Calculated properties

We ran HSE06 on r2SCAN+rVV10 geometries on 5-layer MoSe2 in the AbA/BcB/AbA/BcB/CaC stacking order (bottom-up stacking notation, uppercase anions) (remark: not checked against measurements) and found that its vacuum-aligned CBM at fractional position 0.56 along Γ→K (top-side vacuum reference) is -3.976 eV, its proportion of the conduction-band-edge state localised in layer 1 from the bottom is 10 %, its proportion of the conduction-band-edge state localised in layer 2 from the bottom is 25 %, its proportion of the conduction-band-edge state localised in layer 3 from the bottom is 39 %, its proportion of the conduction-band-edge state localised in layer 4 from the bottom is 21 % and its proportion of the conduction-band-edge state localised in layer 5 from the bottom is 5 %.